Simulation summary

| compound | symmetry | case | method | remark | result | measured |
|---|---|---|---|---|---|---|
| γ-SrRh₂As₂ | - | - | DFT-HSE06 | without LO-TO splitting | highest zone-center phonon 256 cm⁻¹ | - |
| Hf₄O | Pm3̄m | - | DFT-PBEsol | without LO-TO splitting | highest zone-center phonon 465 cm⁻¹ | - |
| CoSi | C2/m | - | AM05 | - | density of states within about 0.2 eV of the Fermi level 0.408 states/eV per atom; mean Fermi velocity 2.267 10⁵ m/s | - |
| Sc₂CH₂ | P3̄m1 | - | DFT (LDA) | - | elastic constant C33 241.2 GPa; elastic constant C44 87.22 GPa; Poisson's ratio (Hill average) 0.223; longitudinal speed of sound in a polycrystal 8.841 km/s; transverse speed of sound in a polycrystal 5.278 km/s; elastic Debye temperature 802.7 K | - |
| hcp Zn | - | started as hcp | r2SCAN+D3(BJ) | - | density of states within about 0.2 eV of the Fermi level 0.168 states/eV per atom; mean Fermi velocity 15.32 10⁵ m/s; Drude plasma energy (mean over directions) 9.311 eV; Drude plasma energy (in the basal plane) 8.530 eV; Drude plasma energy (along c) 10.70 eV; resistivity times mean free path, ρλ (mean over directions) 9.387 10⁻¹⁶ Ω m² | plasma energy 10.01 eV, plasma energy 10 eV |
| Zn₆TiO₈ | Fm3̄m | +1.5% uniaxial strain along [111] | PET-OMat-S (machine-learned potential) | - | energy relative to the unstrained cell 1.225 meV/atom; uniaxial stress, positive in tension 2.448 GPa | - |
| ordered In₀.₅Al₀.₅Cl₃ | C2 | - | PET-MAD-S 1.6+D3(BJ) (machine-learned potential) | - | bulk modulus 20 GPa | - |
| Hg2ZnSTe2 | Cm | - | DFT-r2SCAN | doubtful: the gap is so narrow that the bands may be crossed or inverted | computed band gap 0.06 eV | - |
| NbNi₄ | I4/m | - | DFT-HSE06 | - | density of states within about 0.2 eV of the Fermi level 0.594 states/eV per atom; shear modulus (Hill average) 75.89 GPa; Young's modulus (Hill average) 204.4 GPa; elastic constant C11 303.9 GPa; elastic constant C12 167.2 GPa; elastic constant C13 192.4 GPa | - |
| MoVIr₂ | P4/mmm | - | TM | - | density of states within about 0.2 eV of the Fermi level 0.884 states/eV per atom; mean Fermi velocity 4.508 10⁵ m/s | - |
| GdTaSbO | P4/nmm | - | DFT-HSE06 | - | magnetic moment 1.69 μB per atom | - |
| Mg₃Zn₃S₂Te₃Se | Cm | +1% uniaxial strain along [010] | DFT-PBEsol | - | volume 26.0 Å³ per atom | - |